Computed values

According to HSE06 (relaxed in HSE06), amorphous indium gallium zinc oxide (In:Ga:Zn = 10:1:1 in atomic ratio) with interstitial hydrogen (realization no. 6 of the 177-atom cell, electron chemical potential at the CBM, atomic reference ½H2) (remark: a learned potential made the glass; the activation energy is too high, to judge by measurements) has a lowest formation energy plus long-range migration barrier (charge +1) of -0.18 eV. According to DD-PBE0, interstitial H in amorphous In-Ga-Zn oxide (In:Ga:Zn = 4:2:3) (168-atom sample no. 2, Fermi level at the conduction band minimum, against ½H2) (remark: a learned potential made the glass; the activation energy is too high, to judge by measurements) has a lowest formation energy plus long-range migration barrier (charge +1) of 0.44 eV. According to HSE06, oxygen vacancy in amorphous indium–gallium–zinc oxide (In:Ga:Zn atomic ratio 1:3:6) (realization no. 4 of the 154-atom cell, electron chemical potential at the CBM, atomic reference ½O2) (remark: a learned potential made the glass; not checked against measurements; corrected for the glass's own relaxation) has a lowest formation energy plus long-range migration barrier (charge +2) of 3.88 eV. At the HISS level, hydrogen interstitial (H_i) in amorphous In-Zn oxide with In:Zn = 1:3 (realization no. 4 of the 153-atom cell, electron chemical potential at the CBM, atomic reference ½H2) (remark: a learned potential made the glass; the activation energy is too high, to judge by measurements; the highest saddle's energy is only estimated) shows a lowest formation energy plus long-range migration barrier (charge +1) of 0.58 eV.